Computed values

Experimentally, unstrained NbS2 (2H, P63/mmc) has a band gap of 0 eV (a metal, no gap). According to revTPSS, 2H-NbS₂ (+1% uniaxial strain along [11-20]) has a theoretical band gap of 0.00 eV. According to OFR2, Cu₃Pt (space group #65) has a volume of 12.5 Å³ per atom. At the SCAN+rVV10 level, MgZn4Se5 (space group R3m) shows a hole mass (harmonic mean over directions) of 0.333 m_e. At the DFT-PBEsol level, NbNiTaZn (space group #99) shows a density of states within about 0.2 eV of the Fermi level of 0.849 states/eV per atom, a mean Fermi velocity of 3.352 10⁵ m/s, a shear modulus (Hill average) of 43.12 GPa, a Young's modulus (Hill average) of 119.9 GPa, an elastic constant C11 of 233.4 GPa and an elastic constant C12 of 161.2 GPa. At the DFT-PBEsol level, V5Pd (space group Cmmm) (at 4.5 GPa) shows a volume of 12.9 Å³ per atom. According to PET-OMat-S (machine-learned potential), ScYS3 (space group R3c) has a volume of 23.2 Å³ per atom. At the DFT-PBEsol level, Mn2CoZn (space group P4mm) (remark: doubtful) shows a density of states within about 0.2 eV of the Fermi level of 0.935 states/eV per atom, a mean Fermi velocity of 1.466 10⁵ m/s, a spin polarisation near the Fermi level of 62.94 %, a shear modulus (Hill average) of 63.66 GPa, a Young's modulus (Hill average) of 162.5 GPa and an elastic constant C11 of 135.3 GPa. According to DFT-PBEsol, AlGaN₄Sc₂ (space group #123) (at 1.5 GPa) has a lowest optical phonon at the zone centre (negative if imaginary) of 120.6 cm⁻¹. At the r2SCAN+rVV10 level, InLaN (space group #129) shows a volume of 25.6 Å³ per atom. According to PET-OMat-S (machine-learned potential), CV₃ (space group #63) has a shear modulus (Hill average) of 116.6 GPa, a Young's modulus (Hill average) of 302.2 GPa, a Poisson's ratio (Hill average) of 0.296, a longitudinal speed of sound in a polycrystal of 8.017 km/s, a transverse speed of sound in a polycrystal of 4.311 km/s and an elastic Debye temperature of 646.1 K. According to DFT-PBEsol, InGaAlP3 (space group P63mc) has an elastic constant C13 of 39.72 GPa, an elastic constant C33 of 164.2 GPa, an elastic constant C44 of 32.90 GPa, a Poisson's ratio (Hill average) of 0.277, a Vickers hardness (empirical estimate) of 6.149 GPa and a longitudinal speed of sound in a polycrystal of 5.862 km/s. At the PET-MAD-S 1.6+D3(BJ) (machine-learned potential) level, NaLiCo2O4 (space group R-3m) (1 + 1 superlattice) shows a mean lattice thermal conductivity at 300 K of 25.55 W/(m K), a lattice thermal conductivity across the c axis at 300 K of 35.16 W/(m K), a lattice thermal conductivity along the c axis at 300 K of 6.342 W/(m K) and a mean lattice thermal conductivity at 300 K with a single isotope of each element of 25.89 W/(m K). According to r2SCAN+D3(BJ), Cl₆Mo (space group #162) (at 1 GPa) has a lowest optical phonon at the zone centre (negative if imaginary) of 82.04 cm⁻¹. According to DFT-PBEsol, CN₃Ti₄ (space group #47) has a phonon-limited resistivity at 300 K of 15.1 μΩ cm. At the HISS level, Cr₂Rh (space group #227) shows a bulk modulus of 304 GPa. According to DFT (r2SCAN), In2O3 (space group Pmma) has a highest zone-centre vibration of the computed cell of 643.0 cm⁻¹.